First-principles data

When Al2InP2Sb in Imm2 is calculated with DFT-PBEsol, the transverse sound velocity v_t of the polycrystalline aggregate is 2.933 km/s and the Debye temperature derived from elastic moduli is 335.2 K.